First-principles data

The (100) surface of Sn3O4 in Pbam (10.9 Å film) was studied in r2SCAN (remark: doubtful: it includes the strain energy of another functional's geometry), where its γ_surf equals 0.32 J m⁻².
Within HSE06, the (110) surface plane of tetragonal intermetallic Ag3Cu7 in P4/mmm, #123 (8.0 Å slab) (remark: doubtful: it includes the strain energy of another functional's geometry) is found to have a γ_surf of 1.10 J m⁻².
Within r2SCAN+D3(BJ)-ATM, a S-on-P substitution in monoclinic CdGePAs in Cc, #9 (1 out of 8) is found to have a substitution energy E_sub of 0.17 eV.
A Cl-on-Se substitution (site 2 of 3) in tetragonal Cd7Se6Te in I-4m2, #119 (1 out of 12) was studied in r2SCAN, where its a equals 4.411 Å, its unit-cell parameter c equals 43.38 Å, its mean dopant–neighbour distance over the 4 closest atoms equals 2.799 Å and its relative change in volume per atom equals 1.490 %.
Within HSE06, a S-on-O substitution (site 3 of 3) in monoclinic lutetium digermanate in C2/m, #12 (1 out of 21) is found to have a calculated largest energy gap near the Fermi level of 4.599 eV and a calculated occupied-unoccupied gap of 4.599 eV.
Within r2SCAN, tetragonal intermetallic Eu4Zn7CuGa8 in I-42m, #121 (remark: not the ground state) is found to have a degree of spin polarisation around EF of 72.01 %, a maximum local spin moment of 6.812 μB and an excess enthalpy over a mechanical mixture of P4/nmm EuCu2Ga2 and P4/nmm EuZn2Ga2 of 4.145 meV/atom.
A neutral Sn vacancy in Y2Cu2GeSn in P3m1 (24-atom cell, from the pure elements) was studied in BEEF-vdW (remark: doubtful: it includes the strain energy of another functional's geometry), where its ΔEf equals 2.51 eV.
Within r2SCAN, monoclinic CsFeI2Br in C2/m, #12 is found to have a volume of 42.5 Å³ per atom.